First-principles data

With r2SCAN + spin-orbit coupling, we obtain for C7H6Cl4N2O2 (Cc) a valence spin splitting of 0.00 meV and a conduction spin splitting of 0.00 meV.